Simulation summary

1. O dangling bond (backed by one Si) with added H near the interface of amorphous SiO2 on monolayer MoS2, z = 1.5 Å into amorphous SiO2, with z = 0 at interface 1: HSE06+D3(BJ) (remark: one site in one model; a lower structure may be missing; this method missed its lab check) passivation reaction energy (negative if exothermic) exchanging atoms with H2 molecules (Fermi level at mid-gap of monolayer MoS2) -2.15 eV